{"formula": "Co(0001) (clean surface)", "case": "(ethylcyclopentadienyl)(pyrrolyl)ruthenium adsorbed, 10 Pa gas pressure, 0.84 nm² cell", "xc": "transition-state theory on rev-vdW-DF2//r2SCAN+rVV10", "remark": "this method missed its lab check on desorption; crowded by its periodic images; the adsorbed molecule has a nearly broken bond", "log10 of the equilibrium fractional coverage by the intact molecule, ignoring reactions (250 °C)": 0.0}